Simulation summary

formula; space group; system; functional; remark; result
GeSi3C3Sn; Pm; Sn_Ge^0, 32-atom supercell; r2SCAN; -; density of states within about 0.4 eV of the Fermi level 0.108 states/eV per atom
MgLa2HfO6; P21/c; -; SevenNet-0 (machine-learned potential); -; "shear modulus (Hill average) 67.23 GPa; Young's modulus (Hill average) 173.6 GPa; Poisson's ratio (Hill average) 0.291"
Sc2FeAu; P4/mmm; V_Sc^0, supercell size: 32 atoms, reference: pure elements; PET-OMat-S (machine-learned potential); -; formation energy 2.94 eV
Hf3Ta2S2Se8; Cm; sheet, 2-layer slab; rVV10; -; cleavage energy 0.44 J/m2
Cs2AgPbCl6; I4/m; V_Pb^0, supercell size: 40 atoms, reference: pure elements; optB88-vdW; doubtful: it includes the strain energy of another functional's geometry; formation energy 3.97 eV
MoNi3; P63/mmc; -; r2SCAN; -; density of states within about 0.4 eV of the Fermi level 1.011 states/eV per atom
Y4AgSeS2; P2/m; Se_S^0 (site 1 of 2), supercell size: 32 atoms, reference: pure elements; r2SCAN+SOC; doubtful: it includes the strain energy of another functional's geometry; formation energy 0.54 eV
Pd6Ga8Al; R-3; Ga_i^0, supercell size: 30 atoms, reference: pure elements; PBEsol; doubtful; formation energy 0.88 eV
CaCdI4; C2/m; sheet, 2-layer slab; HSE06+D3; -; "mean distance to the nearest neighbour 3.040 Å; height between the outermost atoms 10.62 Å; mean spacing of the layers 7.086 Å"
SrAgIn2Sn; I4mm; V_Sr^0, 25-atom supercell; r2SCAN; -; density of states within about 0.4 eV of the Fermi level 0.298 states/eV per atom
Cd2HgSSe2(100) surface; I-4m2; 8.5 Å thick film; HSE06; -; calculated band gap 1.82 eV
AgCu6In; P-6m2; Mn_Cu (site 1 of 2), site fraction 1/18; HSE06; -; "density of states within about 0.4 eV of the Fermi level 0.208 states/eV per atom; spin polarisation near the Fermi level -5.48 %; net spin moment of the cell 4.447 μB; largest spin moment on one atom 4.348 μB"
scandium monogermanide; I41/amd; -; r2SCAN; -; "lattice constant a 3.887 Å; lattice constant c 20.20 Å; density 5.119 g/cm³; mean distance to the nearest neighbour 2.708 Å; shortest distance between two atoms 2.653 Å"
Nb4Ru4CN3; I4mm; -; PBEsol; -; formation energy -0.60 eV/atom
Ra2PdO3; Immm; -; PBEsol; -; "density of states within about 0.2 eV of the Fermi level 0.186 states/eV per atom; shear modulus (Hill average) 40.89 GPa; Young's modulus (Hill average) 106.9 GPa; Poisson's ratio (Hill average) 0.307; longitudinal speed of sound in a polycrystal 4.001 km/s; transverse speed of sound in a polycrystal 2.110 km/s"
Rb2LiDyBr6; P4/mmm; -; PET-OMat-S (machine-learned potential); -; formation energy -1.89 eV/atom